Computed values

When Al2Ir2LaB (P4/mmm) is calculated with DFT-r2SCAN, the product of resistivity and electron mean free path along the c direction is 21.22 10⁻¹⁶ Ω m².
When Ga2CuAg (I-4m2) is calculated with DFT-r2SCAN (remark: doubtful), the product of resistivity and electron mean free path along the c direction is 7.664 10⁻¹⁶ Ω m².
We ran DFT-PBEsol on LiRhCa2N (P4/mmm) (in the Ca2RhAgN lattice) and found that its product of resistivity and electron mean free path along the c direction is 7.057 10⁻¹⁶ Ω m².
We ran DFT-r2SCAN on Ni2LaMgGe2 (P-3m1) and found that its product of resistivity and electron mean free path along the c direction is 19.14 10⁻¹⁶ Ω m².
When hcp Zn (P63/mmc) is calculated with DFT (LDA), the product of resistivity and electron mean free path along the c direction is 7.417 10⁻¹⁶ Ω m².
We ran DFT-r2SCAN on ScY2CdN (P4/mmm) (in the MgY2ScN lattice) and found that its product of resistivity and electron mean free path along the c direction is 19.23 10⁻¹⁶ Ω m².
We ran DFT-r2SCAN on ZnY2 (I4/mcm) and found that its product of resistivity and electron mean free path along the c direction is 9.588 10⁻¹⁶ Ω m².
When CdSrSi (I-4m2) (in the SrAgSi lattice) is calculated with DFT-r2SCAN, the product of resistivity and electron mean free path along the c direction is 72.51 10⁻¹⁶ Ω m².
When GaCa2Sr (P4/mmm) is calculated with DFT-r2SCAN, the product of resistivity and electron mean free path along the c direction is 14.50 10⁻¹⁶ Ω m².
When Ir4GeSi (P4mm) is calculated with DFT-PBEsol, the product of resistivity and electron mean free path along the c direction is 12.48 10⁻¹⁶ Ω m².
When Ag2CaGe2 (I4/mmm) (in the CaNi2Ge2 lattice) is calculated with DFT-r2SCAN, the product of resistivity and electron mean free path along the c direction is 10.89 10⁻¹⁶ Ω m².
We ran DFT-PBEsol on ZnNiLa (P4/nmm) and found that its product of resistivity and electron mean free path along the c direction is 26.47 10⁻¹⁶ Ω m².
When CoPdSi4 (R-3m) is calculated with DFT-r2SCAN, the product of resistivity and electron mean free path along the c direction is 25.97 10⁻¹⁶ Ω m².
When Cu4NiAl (P4/mmm) is calculated with DFT-r2SCAN, the product of resistivity and electron mean free path along the c direction is 8.236 10⁻¹⁶ Ω m².
We ran DFT (LDA) on AgCa2SrN (P4/mmm) and found that its product of resistivity and electron mean free path along the c direction is 22.03 10⁻¹⁶ Ω m².
We ran DFT-r2SCAN on Nb3TiC2 (P3m1) and found that its product of resistivity and electron mean free path along the c direction is 15.12 10⁻¹⁶ Ω m².